Calculated properties

DD-RSH-CAM predicts that rhodium on the aluminum site (Rh_Al) in zincblende aluminum monophosphide (F-43m) has a distance from the Rh atom to its nearest neighbour, P (charge -1) of 2.37 Å and a displacement of the Rh atom from the lattice site (charge -1) of 0.02 Å. DFT (r2SCAN) predicts that rhodium on the aluminum site (Rh_Al) in ordered In0.25Al0.75P (P-43m) (alloy with ordered site occupancies) (remark: this charge state isn't settled) has a distance from the Rh atom to its nearest neighbour, P (charge 0) of 2.32 Å, a displacement of the Rh atom from the lattice site (charge 0) of 0.08 Å, a distance from the Rh atom to its nearest neighbour, P (charge -1) of 2.31 Å, a displacement of the Rh atom from the lattice site (charge -1) of 0.18 Å, a distance from the Rh atom to its nearest neighbour, P (charge -2) of 2.34 Å and a displacement of the Rh atom from the lattice site (charge -2) of 0.07 Å.